NiSc7Cl12 [No. 148] was studied in r²SCAN, where its bulk modulus B_0 equals 31 GPa.
Within r²SCAN, Fe2Ni5Ga [No. 69] is found to have a Fe–Ni nearest-neighbor distance of 2.47 Å, a Ni–Ga nearest-neighbor distance of 2.50 Å and a shortest Ni–Ni distance of 2.50 Å.
Within HSE06, CsRbRu2S4 [Cm] is found to have a largest absolute integrated magnetization in any Ru atomic sphere of 1.22 Bohr magnetons.
BaCu2CoSe4 [Ama2] was studied in r²SCAN, where its 4p-projected electron count per Se site in the occupied bands equals 4.9 and its band center ε_4p − E_F of occupied Se states equals -2.87 eV.
TiFe2Ir [No. 216] was studied in r²SCAN, where its average Bader charge of Ti equals 1.47 e, its average Bader charge of Fe equals 0.13 e and its average Bader charge of Ir equals -1.73 e.
LaPdPt2Si2 [No. 164] was studied in r²SCAN, where its N(E_F) equals 0.38 per eV per atom.
In2SiClF5 [No. 107] was studied in r²SCAN, where its average volume per atom equals 18.5 Å^3/atom.
Sc4GaSiC2 [No. 187] was studied in r²SCAN, where its L* equals 78, its CIE 1976 a* coordinate equals 0.00, its CIELAB b* equals 10 and its metric chroma C*_ab equals 10.
Within HSE06, Na3NdTm2Se6 [No. 12] (remark: 4f levels left out) is found to have a calculated band gap of 2.62 eV.
Within r²SCAN, CaGaN [No. 129] is found to have an absolute value of eQV_zz/h at the gallium nucleus of 79.6 MHz, a highest ν_NQR(Ga) of 39.8 MHz, a V_zz(N) of 2.56 ×10²¹ V/m², a η_Q(N) of 0.00, an absolute value of eQV_zz/h at the nitrogen nucleus of 1.27 MHz and a highest ν_NQR(N) of 0.949 MHz.
Ge2Te3 [No. 166] was studied in r2SCAN+rVV10 (remark: metallic, and in good metals electrons carry most of the heat), where its B/G equals 4.48, its longitudinal sound velocity equals 2.64 km s⁻¹, its shear sound velocity equals 1.09 km s⁻¹, its mean sound velocity v_m equals 1.24 km s⁻¹, its Debye temperature equals 122 K and its theoretical minimum κ_L equals 0.29 W m-1 K-1.
Within r²SCAN, MgRuGe4 [No. 140] is found to have a V_zz(Mg) of -2.59 ×10²¹ V/m², a η_Q(Mg) of 0.00, an absolute value of eQV_zz/h at the magnesium nucleus of 12.4 MHz, a highest ν_NQR(Mg) of 3.73 MHz, a V_zz(Ru) of 0.62 ×10²¹ V/m² and a η_Q(Ru) of 0.00.